Computed values

| crystal | symmetry | system | method | remark | result |
|---|---|---|---|---|---|
| Mn₅Ir₄ | I4/mmm | at 3 gigapascals | v2-sregTM | not the ground state; doubtful | density of states within about 0.2 eV of the Fermi level 0.676 states/eV per atom; spin polarisation near the Fermi level 36.62 %; largest spin moment on one atom 2.670 μB |
| BaSr2Ti3O9 | P4/mmm | +2% biaxial strain in the (100) plane | LDA+U | - | calculated smallest direct gap 2.395 eV |
| BaCaTi₂O₆ | Amm2 | +3% biaxial strain parallel to (010) | SCAN | - | calculated band gap 2.6 eV |
| SrCu₄Sn₂ | I4/mcm | +2.4% biaxial strain parallel to (001) | r2SCAN meta-GGA | - | density of states within about 0.4 eV of the Fermi level 0.298 states/eV per atom; mean in-plane stress, positive in tension 3.618 GPa |
| Co2FeSi | Fm-3m | - | vdW-DF | - | volume 12 Å³/atom |
| S | C2/c | at 4 gigapascals | HSE06+D3 | - | longest distance from S to its first shell of neighbours 2.050 Å; change in volume -23.57 % |
| ScAuAl | P-62c | +0.8% biaxial strain in the (10-10) plane | r2SCAN meta-GGA | - | volume 19 Å³/atom |
| Ti₄SnSiC₂ | P6̄m2 | - | v2-sregTM | - | density of states within about 0.2 eV of the Fermi level 0.408 states/eV per atom |
| CaMo₂O₄ | I4₁/amd | - | HSE06 hybrid DFT | - | largest spin moment on one atom 2.186 μB |
| D019 Fe₃Ge | - | -3.6% biaxial strain parallel to (0001) | PBEsol+DMFT | - | largest lasting moment of a d shell in the paramagnet 1.159 μB; largest instantaneous moment of a d shell 2.027 μB; mass enhancement of the quasiparticles 2.941 |
| CH₃Cl₃Sn | Pnma | at 4 gigapascals | rVV10 | - | calculated smallest direct gap 3.090 eV |
| K₂FeSe₂ | Ibam | - | HISS | doubtful: it relaxed to a cell whose proportions differ from the given one's by over 8% | largest spin moment on one atom 3.658 μB |
| Cu4PdSn | C2 | - | GGA-PBEsol | without LO-TO splitting | highest zone-center phonon frequency 237 cm-1 |
| Ta2VO6 | P42/mnm | -1% biaxial strain in the (100) plane | r2SCANh | not the ground state | net magnetic moment 0.3 μB/atom |
| Sn₆AlGa₂N₃ | C2/m | - | HSE06 hybrid DFT | - | calculated band gap 0.0 eV |
| Pb₅ZnSTe₅ | P3m1 | - | r2SCANh | - | calculated smallest direct gap 1.622 eV |
| CoNi₅S₈ | F4̄3m | +2.4% strain along the [110] axis, no transverse cell relaxation | GGA-PBEsol | - | density of states within about 0.4 eV of the Fermi level 0.594 states/eV per atom; energy relative to the unstrained cell 4.934 meV/atom; uniaxial stress, positive in tension 4.736 GPa |
| La₃CdO | Pm3̄m | cell parameters taken from La₃ZnO | GGA-PBEsol | - | calculated band gap 0.0 eV |
| KIrTe2 | R-3m | - | GW (G0W0@HSE06) | - | calculated band gap 1.7 eV |
| Mg₃TaSe₄ | Cmmm | - | LAK | - | density of states within about 0.2 eV of the Fermi level 0.450 states/eV per atom |
| MgNi₂Si₂ | Cmcm | - | HSE06 hybrid DFT | - | density of states within about 0.4 eV of the Fermi level 0.223 states/eV per atom |
| ordered Ga₀.₅Al₀.₅P | C2/m | - | GGA-PBEsol | - | longitudinal speed of sound in a polycrystal 6.631 km/s; transverse speed of sound in a polycrystal 3.838 km/s; elastic Debye temperature 463.0 K |
| B2 PbS | - | at 1.5 gigapascals | DFT-LDA | doubtful | density of states within about 0.2 eV of the Fermi level 0.408 states/eV per atom |
| Al₅N₃PAs | Imm2 | - | PET-MAD-S 1.6 (machine-learned potential) | - | formation energy -1.0 eV/atom |
| ScIn₃S₆ | R3̄ | - | r2SCAN meta-GGA | - | volume 22 Å³/atom |
| LuGaB₂O₆ | R3̄ | +3% biaxial strain parallel to (0001) | GGA-PBEsol | - | hole mass (harmonic mean over directions) 2.073 m_e; mean in-plane stress, positive in tension 10.55 GPa |
| CrPt₃S₈ | C2/m | - | PBEsol+DMFT | - | largest lasting moment of a d shell in the paramagnet 3.018 μB; largest instantaneous moment of a d shell 3.264 μB |
| Hf₆CrSn₂ | P6̄2m | +1.2% biaxial strain parallel to (101̄0) | MACE-MPA-0 (machine-learned potential) | - | volume 21 Å³/atom |
| Cs₃NbO₄ | Imm2 | +1.5% biaxial strain parallel to (001) | vdW-DF | - | volume 28 Å³/atom |
| Hg₃Zn₃Se₄Te₂ | Cm | -0.8% biaxial strain parallel to (100) | PET-MAD-S 1.6+D3(BJ) (machine-learned potential) | - | volume 27 Å³/atom |
| C18H10S4 | P-1 | at 4 GPa | r2SCAN+D3(BJ) | - | lattice constant a 6.583 Å; lattice constant b 6.938 Å; lattice constant c 7.825 Å; density 1.853 g/cm³; mean distance to the nearest neighbour 1.235 Å; shortest distance from S to its first shell of neighbours 1.641 Å |
| Ti₂InN MAX phase | - | -0.8% biaxial strain parallel to (101̄0) | r2SCAN meta-GGA | - | strain normal to the (10-10) plane 0.550 % |